{"compound": "Sr₄BiP₂", "space_group": "I4̄2d", "method": "r2SCAN+rVV10", "⟨V_Bader⟩(Sr) [Å³]": 20.6, "⟨V_Bader⟩(Bi) [Å³]": 50.9, "⟨V_Bader⟩(P) [Å³]": 41.4}
{"compound": "PdRhTe₃", "space_group": "Cmc2₁", "method": "r²SCAN", "G [GPa]": 35.3, "modulus of elasticity [GPa]": 94.7, "Poisson's ratio": 0.34, "mass per unit volume [g/cc]": 8.42, "bulk modulus of elasticity [GPa]": 98.9, "universal anisotropy": 0.05}
{"compound": "ThZn₂", "space_group": "P6/mmm", "method": "r²SCAN", "spectral reflectance R(λ) at 450 nm [%]": 69, "spectral reflectance R(λ) at 550 nm [%]": 71, "spectral reflectance R(λ) at 633 nm [%]": 69, "spectral reflectance R(λ) at 650 nm [%]": 68}
{"compound": "Sn4Sb2AsSe", "space_group": "Fmm2", "method": "r2SCAN+rVV10", "spectral reflectance R(λ) at 450 nm [%]": 71, "spectral reflectance R(λ) at 550 nm [%]": 69, "spectral reflectance R(λ) at 633 nm [%]": 66, "spectral reflectance R(λ) at 650 nm [%]": 66}
{"compound": "Pr₂NiZrO₆", "space_group": "P2₁/c", "method": "r2SCAN+U", "d_NN(Zr–O) [Å]": 2.08, "d_NN(Ni–O) [Å]": 2.10, "d_NN(Pr–O) [Å]": 2.37}
{"compound": "MnNiSi2", "space_group": "P21", "method": "r²SCAN", "⟨V_Bader⟩(Mn) [Å³]": 10.5, "⟨V_Bader⟩(Ni) [Å³]": 11.2, "⟨V_Bader⟩(Si) [Å³]": 11.7}
{"compound": "LaAg₆Ga₂", "space_group": "P4/mmm", "method": "r²SCAN", "absolute value of the nuclear quadrupole coupling constant of gallium [MHz]": 8.96, "maximum gallium nuclear quadrupole resonance (NQR) frequency [MHz]": 4.48}
{"compound": "CsLaCo2Br8", "space_group": "R-3", "method": "r2SCAN+U+rVV10", "basal-plane hole effective mass [mₑ]": 3.9}
{"compound": "C₁₀H₆CoN₆NaO₈", "space_group": "P1̄", "method": "r2SCAN+rVV10", "electron band mass [mₑ]": 9.10}
{"compound": "Fe₁₀GaAl₅", "space_group": "I422", "method": "r²SCAN", "ρλ along the worst axis [×10⁻¹⁶ Ω m²]": 25.0, "spin polarization of the current [%]": 54}
{"compound": "ScTi2Pd2In3", "space_group": "Amm2", "method": "r²SCAN", "second-order elastic constant C44 [GPa]": 46.8, "second-order elastic constant C55 [GPa]": 54.8, "second-order elastic constant C66 [GPa]": 56.2}
{"compound": "CeTh5N6", "space_group": "C2/m", "method": "r²SCAN", "atomic volume [Å³ per atom]": 17}
{"compound": "Cs₃Ag₂LaF₉", "space_group": "P3̄m1", "method": "r²SCAN", "μ_0M [T]": 0.039, "spin polarization at E_F [%]": -100}
{"compound": "CaRhSb", "space_group": "Pnma", "method": "r²SCAN", "plasma frequency ω_p [eV]": 3.58, "√⟨v_F²⟩ [×10⁵ m/s]": 4.36, "bulk resistivity × electron mean free path [×10⁻¹⁶ Ω m²]": 18.2, "minimum plasma frequency [eV]": 2.84, "maximum plasma frequency [eV]": 4.24, "ρ_0λ along the best axis [×10⁻¹⁶ Ω m²]": 13.4}
{"compound": "Fe₄Zn", "space_group": "Fmmm", "method": "r²SCAN", "principal component of the electric field gradient at the zinc site [×10²¹ V/m²]": -3.68, "quadrupole asymmetry parameter for zinc": 0.40, "absolute value of the nuclear quadrupole coupling constant of zinc [MHz]": 10.8, "maximum zinc nuclear quadrupole resonance (NQR) frequency [MHz]": 3.16}
{"compound": "Gd[B(OH)4](SO4)·2H2O", "space_group": "P21/m", "method": "r2SCAN+rVV10", "computed lowest direct bandgap [eV]": 4.79}